*AlHF → *AlF + *H over Mo(110) | harmonic transition-state theory on rev-vdW-DF2 (remark: this method missed its lab check on barriers) | log10 of the backward rate constant in s⁻¹ (300 °C, per site at unit coverages): 10.3